formula; space group; theory; result
ErSeI; Pmmn; r²SCAN+rVV10; "effective electron mass in the a direction 0.40 m_e; me* along c 1.2 m_e; electron effective mass me* along the b direction 1.4 m_e"
SrAg2NpCl8; P-1; r²SCAN+rVV10; effective mass mn* for electrons 6° away from the c axis 12 m_e
BiAlF6; R-3; r2SCAN meta-GGA; "in-plane (ab) electron effective mass 0.92 m_e; me* along c 1.3 m_e"
CsRb2ScCl6; P21/c; r²SCAN+rVV10; "electron effective mass me* along the b direction 7.5 m_e; electron effective mass me* at 17° from a 7.6 m_e; conduction-band effective mass at 17° from the normal to the (001) plane 11 m_e"
In2HfI6; R-3; r²SCAN+rVV10; "in-plane (ab) electron effective mass 2.7 m_e; me* along c 2.2 m_e"
Li3SmS3; R-3; r2SCAN meta-GGA; "in-plane (ab) electron effective mass 0.88 m_e; me* along c 4.9 m_e"
CuSO4; P-1; r2SCAN meta-GGA; "electron effective mass along a direction 11° from [1−1−1] 7.7 m_e; electron effective mass along a direction 18° from [110] 16 m_e"
BiTaO4; C2/c; r2SCAN meta-GGA; "conduction-band effective mass at 11° from the normal to the (001) plane 1.3 m_e; electron effective mass me* at 11° from a 1.6 m_e; electron effective mass me* along the b direction 2.7 m_e"
K2NpGeTe4; P2/m; r²SCAN+rVV10; "electron effective mass me* along the b direction 4.1 m_e; electron effective mass me* at 12° from a 21 m_e"
CrVO4-type TiPO4; -; r²SCAN+U; "electron effective mass me* along the b direction 3.7 m_e; effective electron mass in the a direction 4.6 m_e; me* along c 7.3 m_e"
CsNa2I3; Immm; r²SCAN+rVV10; "me* along c 0.33 m_e; effective electron mass in the a direction 0.34 m_e; electron effective mass me* along the b direction 0.36 m_e"
Sr2NiRhO5; Cc; r²SCAN+U; "effective electron mass in the a direction 1.1 m_e; electron effective mass me* along the b direction 6.0 m_e"